Computed values

With DFT-PBEsol, we obtain for Nb3Ru3GeSi2 (space group P-62m) a DOS near EF (about ±0.4 eV) of 0.701 states/eV per atom, an isotropic shear modulus μ (Hill approximation) of 103.3 GPa, a Young's modulus E in the Hill approximation of 271.5 GPa, an elastic stiffness c11 of 389.6 GPa, an elastic stiffness c12 of 166.3 GPa and an elastic stiffness c13 of 186.9 GPa.